Crystal & Symmetry & Functional & Result \\
\hline
ScGa$_{2}$BN$_{4}$ & Cm, no. 8 & PBE & calculated smallest direct gap 2.240 eV \\
Al$_{4}$N$_{2}$PAs & Pm, no. 6 & PET-OMat-S (machine-learned potential) & formation energy -0.62 eV/atom \\